Simulation summary

Formula & Symmetry & Case & Method & Remark & Result & experimental value \\
\hline
bismuth nickel oxide Bi$_{2}$NiO$_{6}$ & P4$_{2}$/mnm & - & HSE & - & magnetic moment per atom 0.00 Bohr magnetons per atom & - \\
praseodymium samarium aluminum oxide PrSmAl$_{2}$O$_{6}$ & R32 & - & HSE & 4f levels left out & calculated smallest direct gap 5.89 eV & - \\
zirconium tantalum carbide Zr$_{2}$Ta$_{2}$C$_{3}$ & C2/m & (31-1) surface plane & r²SCAN & - & work function Φ 3.79 eV & - \\
Nd$_{3}$Rb$_{3}$SeS$_{5}$ & P6$_{3}$ & - & r²SCAN & - & density ρ 4.24 g/cm3; energy above the lowest-energy combination of other phases 28 meV per atom & - \\
Ta-Ni-Be compound TaNiBe & P4/nmm & - & r²SCAN & - & density ρ 11.23 g/cm3; energy above the lowest-energy combination of other phases 180 meV per atom; crystal binding energy relative to isolated atoms 5.66 eV atom⁻¹; DOS at E$_{F}$ 0.78 per eV per atom & - \\
Sr2Cu2Al & Immm & (110) surface & r²SCAN & - & E$_{surf}$ 0.61 J/m^2 & - \\
niobium tungsten oxide Nb$_{2}$W$_{2}$O$_{11}$ & C2/m & - & r2SCAN+rVV10 & - & mean atomic volume 13.0 Å3/atom & - \\
lithium yttrium telluride LiYTe$_{2}$ & P-3m1 & (0001) surface plane, terminated at a different atomic plane & r²SCAN & may be polar & E$_{surf}$ 0.80 J/m^2 & - \\
Fe-Ga compound FeGa & P6/mmm & - & r²SCAN & - & compression modulus 118 GPa & - \\
zinc tin phosphide ZnSnP$_{2}$ & Pmc2$_{1}$ & - & HSE & - & calculated energy gap 1.39 eV & ZnSnP2 (I-42d): band gap 1.45 eV (298 K) \\
TaO$_{2}$Cl & Cmcm & - & HSE & - & E$_{f}$ -2.50 eV atom⁻¹ & - \\
Mg$_{5}$Pb$_{5}$Ag$_{8}$Li$_{2}$S$_{20}$ & I-4 & - & r2SCAN+rVV10 & - & calculated energy gap 0.00 eV & - \\
scandium nickel germanide ScNi$_{4}$Ge$_{2}$ & P4$_{2}$/mnm & - & r²SCAN & - & density ρ 7.64 g/cm3; energy above the lowest-energy combination of other phases 24 meV per atom; crystal binding energy relative to isolated atoms 4.83 eV atom⁻¹; DOS at E$_{F}$ 0.89 per eV per atom & - \\
lanthanum yttrium sulfide La$_{3}$YS$_{6}$ & C2/m & - & r²SCAN & - & compression modulus 41 GPa & - \\
LaPt3P & P4/nmm & - & r²SCAN & - & mean atomic volume 18.5 Å3/atom & - \\
Cs4RbLi4Te4 & I4/mmm & - & r2SCAN+rVV10 & - & E$_{f}$ -1.14 eV atom⁻¹ & - \\
SnZr$_{2}$C MAX phase & - & - & r²SCAN & - & shear modulus μ 87 GPa; Young modulus 215 GPa & Young's modulus 178 GPa (211 MAX phase) \\
zircon-type NbBO$_{4}$ & - & - & an optimally tuned hybrid (PBE-based, with a spin-orbit correction) & - & calculated smallest vertical gap minus fundamental gap at the optimally tuned hybrid level 0.03 eV & - \\
calcium indium nitride CaInN & P4/nmm & - & r²SCAN & - & shear modulus μ 50 GPa; Young modulus 123 GPa & - \\
Zn14InGa3O20 & P2/m & - & GGA-PBEsol & - & E$_{f}$ -1.57 eV atom⁻¹ & - \\
Hf-Ti-Al compound Hf$_{2}$Ti$_{19}$Al$_{39}$ & Pmmm & - & r²SCAN & - & density ρ 4.03 g/cm3; energy above the lowest-energy combination of other phases 18 meV per atom; crystal binding energy relative to isolated atoms 4.48 eV atom⁻¹; DOS at E$_{F}$ 0.36 per eV per atom & - \\
titanium sulfide Ti$_{4}$S$_{5}$ & P6$_{3}$/mmc & (0001) surface plane & r2SCAN+rVV10 & - & E$_{surf}$ 0.22 J/m^2 & - \\
potassium lithium niobium oxide KLi$_{3}$Nb$_{4}$O$_{8}$ & P-3m1 & - & HSE & - & calculated energy gap 2.36 eV & - \\
Hf-Pd-Bi compound HfPd$_{5}$Bi$_{2}$ & I4/mmm & - & r²SCAN & - & E$_{f}$ -0.56 eV atom⁻¹ & - \\